Calculated properties

Within r²SCAN, Ag(Zn) in CaMgZn2Al2 in P-3m1 (1 in 12) is found to have a lattice constant a of 4.403 Å, a lattice constant c of 7.119 Å, a mean distance from the doped site to its 3 nearest neighbours of 2.581 Å and a change in volume per atom of 0.575 %.